Simulation summary

When a (010)-oriented surface of Pd3CuZn [#63] (8.3 Å thick) is calculated with HSE06 (remark: doubtful: it includes the strain energy of another functional's geometry), the γ_surf is 1.45 J/m². We ran HSE06 on the (010) surface of Y3Sc2InN6 [Cmmm] (7.1 Å film) and found that its electron affinity is 1.68 eV.